{"compound": "PbSiC3", "space_group": "R3m, #160", "method": "r²SCAN+rVV10", "formation energy from the elements [eV atom⁻¹]": 1.2}
{"compound": "CdSnAs2", "space_group": "Ama2, #40", "measured": "CdSnAs2 (I-42d): formation enthalpy = -60.7 kJ/mol, or -0.157 eV/atom", "method": "GGA-PBEsol", "formation energy from the elements [eV atom⁻¹]": -0.1}
{"compound": "Hg2Zn2SeTe3", "space_group": "P-4m2, #115", "method": "r²SCAN", "formation energy from the elements [eV atom⁻¹]": -0.4}
{"compound": "W4NbMo5", "space_group": "P4/mmm, #123", "method": "r²SCAN-L", "remark": "doubtful: it includes the strain energy of another functional's geometry", "formation energy from the elements [eV atom⁻¹]": 0.0}
{"compound": "Rb3K2HgSb2", "space_group": "R-3m", "method": "GGA-PBEsol", "formation energy from the elements [eV atom⁻¹]": -0.3}
{"compound": "BaSrGe4", "space_group": "P2/m, #10", "method": "SevenNet-0 (machine-learned potential)", "formation energy from the elements [eV atom⁻¹]": -0.5}
{"compound": "C12H14N2O2S4", "space_group": "P21/c, #14", "method": "LDA", "remark": "doubtful: it includes the strain energy of another functional's geometry", "formation energy from the elements [eV atom⁻¹]": -0.2}
{"compound": "TiGeO4", "space_group": "I-4, #82", "method": "MACE-MPA-0 (machine-learned potential)", "formation energy from the elements [eV atom⁻¹]": -2.5}
{"compound": "Ba6MgAg", "space_group": "I4/mmm, #139", "method": "r²SCAN+SOC", "formation energy from the elements [eV atom⁻¹]": 0.0}
{"compound": "In4AlP4As", "space_group": "R3m, #160", "method": "r²SCAN+rVV10", "remark": "doubtful: it includes the strain energy of another functional's geometry", "formation energy from the elements [eV atom⁻¹]": -0.4}
{"compound": "SbBN2", "space_group": "P21/m, #11", "method": "r²SCAN+rVV10", "remark": "doubtful: it includes the strain energy of another functional's geometry", "formation energy from the elements [eV atom⁻¹]": 0.4}
{"compound": "Ca2PH", "space_group": "P4/nmm, #129", "method": "HSE06", "formation energy from the elements [eV atom⁻¹]": -1.0}